Computed values

monoclinic zirconium dioxide (space group No. 14), O-Cl pair (O_i–Cl_O), charge +1, on the O site with 3 Zr at 2.05 to 2.16 Å, atom: Cl with 4 Zr at 2.45 to 2.93 Å and 10 O at 2.59 to 3.10 Å, part of the defect by HSE06 ΔSCF on r2SCAN geometries (remark: such values missed their lab check, which had only other elements) => core-level Cl 2p binding-energy shift (relative to Cl on O's site at charge +1) -0.11 eV
2H-tungsten diselenide (space group No. 194), O-Cl pair (OSe–ClSe), 2H polytype, at the measured lattice, charge +1, atom: Cl with 3 W at 2.49 Å and 1 O at 2.72 Å, part of the defect by r2SCAN ΔSCF (remark: such values missed their lab check, which had only other elements) => core-level Cl 2p binding-energy shift (relative to Cl on Se's site at charge +1) -0.16 eV, initial-state part of the Cl 2p shift (relative to Cl on Se's site at charge +1) -0.16 eV, final-state (screening) part of the Cl 2p shift (relative to Cl on Se's site at charge +1) 0.00 eV
2H-tungsten disulfide, H-Cl pair (H_i–Cl_S), 2H polytype, at the measured lattice, charge 0, atom: Cl with 2 W at 2.54 Å and 6 S at 2.81 to 3.24 Å, part of the defect by HSE06 ΔSCF on r2SCAN geometries (remark: such values missed their lab check, which had only other elements) => core-level Cl 2p binding-energy shift (relative to Cl on S's site at charge +1) -2.24 eV
4H-silicon carbide (space group No. 186), vacancy-Cl pair (VSi–ClC), 4H polytype, charge -1, on the Si site with 4 C at 1.88 to 1.89 Å and the C site with 4 Si at 1.88 to 1.90 Å, atom: Cl with 3 Si at 2.26 to 2.30 Å, part of the defect by PBEsol ΔSCF on r2SCAN geometries (remark: such values missed their lab check, which had only other elements) => core-level Cl 2p binding-energy shift (relative to Cl on C's site at charge +3) -2.17 eV
diamond cubic Si (space group Fd-3m), C on Si's site next to interstitial Cl, charge -1, atom: Cl with 1 Si at 2.04 Å and 1 C at 2.49 Å, part of the defect by HSE06 ΔSCF on r2SCAN geometries (remark: such values missed their lab check, which had only other elements; one k-point can split like atoms by about 0.3 eV) => core-level Cl 2p binding-energy shift (relative to interstitial Cl at charge +1) -1.97 eV